DFT results

Task: estimate the WC result for a W-for-Ti substitution (W$_{\mathrm{Ti}}$) in Ruddlesden-Popper Sr$_{2}$TiO$_{4}$ (site fraction 1/9) (remark: doubtful: it includes the strain energy of another functional's geometry).
Answer: substitution energy E$_{sub}$ 3.76 eV

Q: What does r2SCAN give for a Te-for-Se substitution (Te$_{\mathrm{Se}}$) in Y$_{2}$Ga$_{2}$Se in R$\bar{3}$m, no. 166 (site fraction 1/7)?
A: The substitution energy E$_{sub}$ is 1.01 eV.

Q: What does PBEsol give for a (100)-oriented surface of SrCaAg in I4mm, no. 107 (5.7 Å thick film)?
A: The vacuum work function is 3.04 eV.

Task: estimate the optPBE-vdW result for a W-for-Nb substitution (W$_{\mathrm{Nb}}$) (5-fold site) in γ-Nb$_{4}$N$_{3}$ (site fraction 1/20) (remark: doubtful: it includes the strain energy of another functional's geometry).
Answer: substitution energy E$_{sub}$ 1.87 eV